{"compound": "added Cu atom in a-Zr2Al2O7", "system": "E_F − E_VBM = E_g/2", "method": "r²SCAN", "remark": "not checked against measurements; a learned potential made the glass", "lowest-energy charge state [e]": 1}
{"compound": "one Pd adatom on free-standing monolayer 1H-MoS2 with three vacant S columns around one ring", "method": "HSE06+rVV10 on r²SCAN+rVV10 geometries", "remark": "not checked against measurements; assumes that the spin changes freely; leaving the opening costs more", "through-sheet diffusion barrier from where the atom lands [eV]": 0.98}
{"compound": "monoclinic hafnium dioxide", "system": "F substitutional on O paired with a F substitutional on O (F_O–F_O), ground-state configuration in each charge state", "method": "HSE06", "remark": "not checked against measurements", "algebraically smallest eigenvalue of P_ij, the elastic dipole tensor, in the 0 charge state (positive if the crystal expands) [eV]": -9.0, "intermediate eigenvalue of the elastic dipole tensor in charge state 0 (positive for lattice expansion) [eV]": 0.6, "largest eigenvalue of the defect force-dipole tensor at charge 0 (positive when the defect expands the lattice) [eV]": 2.8}
{"compound": "interstitial H in amorphous In-Ga oxide (In:Ga = 2:1)", "system": "180-atom sample no. 5, Fermi level at the conduction band minimum, against ½H2", "method": "HSE06 (relaxed in HSE06)", "remark": "a learned potential made the glass; not checked against measurements", "minimum formation energy among the sites for charge +1 [eV]": -1.07, "minimum E_form over sites (q = -1, non-hydride structures omitted at q = -1) [eV]": 0.96}
{"compound": "bare TiN(100) slab", "system": "bis(ethylcyclopentadienyl)ruthenium adsorbed on a full inhibitor layer of trimethoxy(phenyl)silane (bound by SiPh(OMe)3 → SiC8H11O2* + CH3O*; 1.1 per nm²), 1.78 nm² surface unit cell", "method": "transition-state theory on rev-vdW-DF2//r²SCAN+rVV10", "remark": "not checked against measurements; with estimated vibrations", "Arrhenius activation energy E_a,des for desorption of the intact molecule, T = 250 °C [eV]": 0.70, "log10 of the molecular desorption rate constant in s⁻¹ at 150 °C": 9.9, "log10 of the molecular desorption rate constant in s⁻¹ at 250 °C": 11.5, "log10 of the molecular desorption rate constant in s⁻¹ at 350 °C": 12.5}
{"compound": "Rh(211) with adsorbed CH2CHCHCH2", "method": "rev-vdW-DF2", "closest C(ads)–Rh(surf) contact [Å]": 2.10, "max. C-C bond length (adsorbate) [Å]": 1.44}
{"compound": "W(110) (clean surface)", "system": "reaction Ta(NtBu)(NMe2)3 → Ta(NtBu)(NMe2)2* + NMe2* (Ta(NtBu)(NMe2)3 = (tert-butylimido)tris(dimethylamido)tantalum) at a full inhibitor layer of aniline (bound by aniline → C6H6N* + ½ H2; 2.0 per nm²), less one molecule per cell,, 1.48 nm² surface unit cell, gas-phase pressure of 10 Pa", "method": "transition-state theory on optB88-vdW//r²SCAN+rVV10", "remark": "not checked against measurements; an unconfirmed saddle; with estimated vibrations", "activation energy for reaction out of the adsorbed state from the Arrhenius equation at 250 °C [eV]": 0.24, "log10 of the first-order rate constant for reaction of the adsorbed species, in s⁻¹, at 250 °C": 10.8, "decadic logarithm of the reverse reaction rate constant, k in s⁻¹, at 250 °C": 11.6, "log10 of forward reaction events per site per second at 250 °C, disregarding the reverse reaction": 4.1}
{"compound": "W(NtBu)2(NMe2)2 adsorbed on a free monolayer of MoS2", "system": "non-dissociative adsorption, θ = 0.72 nm⁻²", "method": "HSE06-D3//r²SCAN+rVV10", "remark": "not checked against measurements", "adsorption energy (negative if bound) [eV]": -1.22}
{"compound": "an isolated pair of neutral Y and Ta atoms", "system": "lowest electronic state found, classical scattering by the repulsive part of the potential, by centre-of-mass energy", "method": "scalar-relativistic LDA", "remark": "not checked against measurements", "momentum-transfer cross section at 100 eV [Å²]": 4.88, "momentum-transfer cross section at 300 eV [Å²]": 3.20, "momentum-transfer cross section at 1000 eV [Å²]": 1.84, "momentum-transfer cross section at 3000 eV [Å²]": 1.02}
{"compound": "one H substituting for O in amorphous In-Ga-Zn oxide (In:Ga:Zn = 10:1:1)", "system": "average over 4 sites with 4 In around the site", "method": "HSE06", "remark": "a learned potential made the glass; not checked against measurements", "reaction energy of H2 gas with the vacancy to fill it, per H atom, charge 0 empty and +1 filled, Fermi level at the conduction band edge (CBM), negative if favorable [eV]": -0.53}
{"compound": "Ga2O3 in the amorphous phase", "system": "O atom (neighbours Ga at 1.82 Å (which has 4 O), Ga at 1.85 Å (3 O), Ga at 2.18 Å (5 O); 2.17 Å from the defect) at an O vacancy holding one H (charge 0; as H on metal; the missing O was bonded to 3 Ga; nearest metals Ga at 2.2 Å, Ga at 2.4 Å, Ga at 2.6 Å, Ga at 3.1 Å and Ga at 3.3 Å)", "method": "r²SCAN", "remark": "not checked against measurements; a learned potential made the glass; this form is never the stable one in HSE06", "A_iso(¹⁷O) [MHz]": -48.4, "smallest-magnitude ¹⁷O A-tensor principal component [MHz]": -37.3, "intermediate-magnitude ¹⁷O A-tensor principal component [MHz]": -38.3, "¹⁷O hyperfine coupling A_zz (largest-magnitude principal value) [MHz]": -69.5}
{"compound": "elemental silicon", "system": "substitutional S dopant (S_Si), charge state +1, 1 unpaired electron, free-carrier scattering neglected, defect concentration 1 × 10²⁰ cm⁻³", "method": "r²SCAN + T-matrix and Boltzmann transport", "remark": "this method missed its lab check on dopants that give free carriers; leaves out scattering by the defect's spin or reorientation", "lattice thermal conductivity κ_L at 300 K for a boundary mean free path of 20 nm [W/mK]": 13.3, "lattice thermal conductivity κ_L at 300 K for a boundary mean free path of 100 nm [W/mK]": 23.7, "lattice thermal conductivity κ_L at 300 K for a boundary mean free path of 1000 nm [W/mK]": 32.9}